{"compound": "NbSbSi₃Ti(100)", "space_group": "Cmcm", "method": "PET-MAD, on structures that it relaxed and DFT didn't", "remark": "on (100), with the saddle 0.35 eV below the gas", "energy barrier for dissociating gaseous H₂ on the surface from a machine learning force field (MLFF), with structures optimised by the same model [eV]": 0.00}
{"compound": "C₂Sn₂Ti₃(0001)", "space_group": "P3̄m1", "method": "PET-MAD (on structures that it relaxed, not DFT)", "energy barrier for dissociating gaseous H₂ on the surface from a machine learning force field (MLFF), with structures optimised by the same model [eV]": 0.99, "dissociation barrier of adsorbed H₂ (MLIP, on MLIP-relaxed structures) [eV]": 1.11}
{"compound": "Mg5Ni3Si4", "space_group": "Pm", "system": "(100) surface", "method": "PET-MAD (on structures that it relaxed, not DFT)", "energy barrier for dissociating gaseous H₂ on the surface from a machine learning force field (MLFF), with structures optimised by the same model [eV]": 0.69}
{"compound": "GeNi₂Zn(110)", "space_group": "Fm3̄m", "method": "PET-MAD (on structures that it relaxed, not DFT)", "energy barrier for dissociating gaseous H₂ on the surface from a machine learning force field (MLFF), with structures optimised by the same model [eV]": 0.00, "dissociation barrier of adsorbed H₂ (MLIP, on MLIP-relaxed structures) [eV]": 0.10}